α-quartz GeO<sub>2</sub>, yttrium replacing germanium adjacent to a hydrogen interstitial, charge 0, C1 symmetry, atom: the defect's H, with 1 O as neighbours by DFT-r2SCAN → H...O separation to the closest acceptor toward which the O-H bond is directed 2.02 angstrom, O···O distance to the nearest acceptor that the O–H bond points toward 3 angstrom, O–H···O bond angle for the closest acceptor that O–H points towards 177 deg
bixbyite Y<sub>2</sub>O<sub>3</sub>, hydrogen interstitial adjacent to a hydrogen interstitial, charge 0, C1 symmetry, atom: the defect's H nearest to O, with 1 O and 3 Y as neighbours by DFT-r2SCAN (remark: the structure may be metastable in r2SCAN) → H...O separation to the closest acceptor toward which the O-H bond is directed 2 angstrom, O···O distance to the nearest acceptor that the O–H bond points toward 2.81 angstrom, O–H···O bond angle for the closest acceptor that O–H points towards 138 deg